Simulation summary

crystal; symmetry; case; theory; remark; result; experiment
zirconium vanadium telluride (Zr₃VTe₈); R-3m, no. 166; Bi atom occupying a Te lattice site (next to 1 V and 2 Zr), 1 out of 16; rVV10; -; "unit-cell edge length a 7.830 Å; c-axis length 21.00 Å; average distance from the dopant site to its 3 nearest neighbors 3.040 Å; lattice volume change on a per-atom basis -0.376 %"; -
Ge₂Te₃; R-3m, no. 166; 2D slab, 2 ML; r2SCAN+rVV10; -; mean nearest-neighbour distance 2.813 Å; -
manganese gold oxide (MnAuO₃); P2₁/m, no. 11; neutral Au self-interstitial, 30-atom cell, μi = μi(pure element); r2SCAN+rVV10; not the ground state; defect formation enthalpy ΔHf 3.71 eV; -
PtPd3Te8; P-3m1; (10-10) surface, 7.0 Å film; DFT (PBEsol); -; work function 4.78 eV; -
Pt7Cu; Fm-3m; Sn substituting for Cu, 1 in 4; DFT (PBEsol); doubtful; ΔE_sub -1.06 eV; -
BiSO3F; P21/m; (100) surface, 9.1 Å film; HSEsol+SOC; -; conduction band minimum below the vacuum level 3.65 eV; -
diindium selenide (In₂Se); P6₃/mmc, no. 194; Pb atom occupying an In lattice site, 1 out of 16; r2SCAN meta-GGA; -; electronic density of states near the Fermi level (within about 0.4 eV) 0.350 states/eV per atom; -
MgSr₂PoO₆; C2/m, no. 12; Bi atom occupying a Po lattice site, 1 out of 4; DFT-LDA; doubtful: it includes the strain energy of another functional's geometry; ΔE_sub 0.60 eV; -
Ir2PtNiAl4; P4mm; (110) surface, 6.2 Å film; DFT (PBEsol); -; surface energy σ 1.93 J m⁻²; -
(100)-oriented intermetallic Co₅Cu₂ surface; Immm, no. 71; 6.2 Å thick layer; AM05; -; work function 4.23 eV; -
(100)-oriented α-divanadium pentoxide surface; -; 3.5 Å thick layer; HISS; -; conduction band minimum below the vacuum level 4.74 eV; V2O5 (Pmmn): electron affinity 6.46 eV
potassium lithium antimonide (K₅LiSb₂); R-3m, no. 166; -; optB88-vdW; -; computed lowest direct band-gap energy E_dir 0.734 eV; -
D019 Ir₃Mo; -; Cu atom occupying a Mo lattice site, 1 out of 6; DFT-LDA; -; electronic density of states near the Fermi level (within about 0.4 eV) 0.626 states/eV per atom; -
intermetallic BaCaZn₂Ga₂; P-3m1, no. 164; Tl atom occupying a Ga lattice site, 1 out of 8; BEEF-vdW; -; electronic density of states near the Fermi level (within about 0.4 eV) 0.531 states/eV per atom; -
lanthanum iridium gallium germanide (LaIr₂GaGe); P4/nmm, no. 129; -; r2SCAN+SOC; -; electronic density of states near the Fermi level (within about 0.4 eV) 0.532 states/eV per atom; -
intermetallic Ag₉In₂Ga; P4/mmm, no. 123; neutral Ag vacancy (site 4 of 4), 24-atom simulation cell; DFT (PBEsol); doubtful; electronic density of states near the Fermi level (within about 0.4 eV) 0.338 states/eV per atom; -